{"formula": "LiSrLa₃ZnSb₂O₁₂", "sg": "No. 7", "xc": "r²SCAN", "shear modulus [GPa]": 60, "elastic modulus [GPa]": 154}
{"formula": "CaSc₂O₄", "sg": "No. 227", "xc": "GGA-PBEsol", "shear modulus [GPa]": 51, "elastic modulus [GPa]": 137}
{"formula": "LaTeBr", "sg": "No. 62", "xc": "r²SCAN+rVV10", "shear modulus [GPa]": 15, "elastic modulus [GPa]": 40}
{"formula": "In₂TiO₃", "sg": "No. 62", "xc": "r²SCAN", "shear modulus [GPa]": 18, "elastic modulus [GPa]": 47}
{"formula": "MnIrSi", "sg": "No. 62", "xc": "r²SCAN", "shear modulus [GPa]": 92, "elastic modulus [GPa]": 235}
{"formula": "Ni₄Ga₄Sn", "sg": "No. 129", "xc": "r²SCAN", "shear modulus [GPa]": 52, "elastic modulus [GPa]": 139}
{"formula": "Bi2Mg4O9", "sg": "P-3c1", "xc": "GGA-PBEsol", "shear modulus [GPa]": 71, "elastic modulus [GPa]": 180}
{"formula": "TbCu4Ag", "sg": "F-43m", "xc": "r²SCAN", "shear modulus [GPa]": 42, "elastic modulus [GPa]": 113}